Rb₂AgErCl₆ [Fm3̄m]; r2SCAN+rVV10; ΔE_ads(CO) with the XC functional of this run: -0.707 eV; CO bond distance in the adsorbed state: 1.129 Å
Na2MgBr4 [Pbam], (111) surface; r2SCAN+rVV10; ΔE_ads(CO) with the XC functional of this run: -0.453 eV; CO bond distance in the adsorbed state: 1.124 Å
(1 0 2̄)-oriented Na₂PdBr₆ surface [P2₁/c]; r2SCAN+rVV10; ΔE_ads(CO) with the XC functional of this run: -0.346 eV; CO bond distance in the adsorbed state: 1.124 Å
GdIBr2 [C2/m], (001) surface; r2SCAN+rVV10; ΔE_ads(CO) with the XC functional of this run: -0.088 eV; CO bond distance in the adsorbed state: 1.127 Å
(101̄0)-oriented TlInS surface [P31m]; r2SCAN+rVV10; ΔE_ads(CO) with the XC functional of this run: -0.25 eV
(1 1 0)-oriented cobalt dititanate surface [Cmcm]; r²SCAN; ΔE_ads(CO) with the XC functional of this run: -0.80 eV; ΔE_ads(H₂O) with the XC functional of this run: -0.84 eV; CO adsorption energy minus H₂O adsorption energy with the DFT functional chosen for this attempt: 0.04 eV
(1 1 1̄)-oriented AgMnBr₄ surface [P2₁/c]; r2SCAN+rVV10; ΔE_ads(CO) with the XC functional of this run: -0.395 eV; CO bond distance in the adsorbed state: 1.123 Å
RbHfF5 [Cmce], (001) surface; r²SCAN; ΔE_ads(CO) with the XC functional of this run: -0.155 eV; CO bond distance in the adsorbed state: 1.124 Å